r2SCAN+U gives Sr2CoNbO6 (Fm-3m) a static dielectric constant of 21.7.
r2SCAN predicts that Ca2TeO5 (C2/c) has a static dielectric constant of 11.0.